Rb3K(O2)3 in No. 15 was studied in r2SCAN, where its O–O nearest-neighbor distance equals 1.36 Å, its Rb–O nearest-neighbor distance equals 2.67 Å and its K–O nearest-neighbor distance equals 2.71 Å.
CaLaPd2Pt6B2 in P6/mmm was studied in r2SCAN, where its volume equals 16.6 Å³ per atom.
Within r2SCAN, La2MgPd4Sn3 in No. 115 is found to have a zz component of the La electric-field-gradient tensor in its principal axis system of -2.96 ×10²¹ V/m², a (V_xx − V_yy)/V_zz at the La site of 0.95, an abs(C_Q) for La of 14.8 MHz, a highest zero-field quadrupole resonance frequency of the La nuclei of 2.86 MHz, a zz component of the Mg electric-field-gradient tensor in its principal axis system of 1.29 ×10²¹ V/m² and a (V_xx − V_yy)/V_zz at the Mg site of 0.00.
PdSO3 in No. 11 was studied in r²SCAN+rVV10, where its S–O nearest-neighbor distance equals 1.48 Å and its Pd–O nearest-neighbor distance equals 2.03 Å.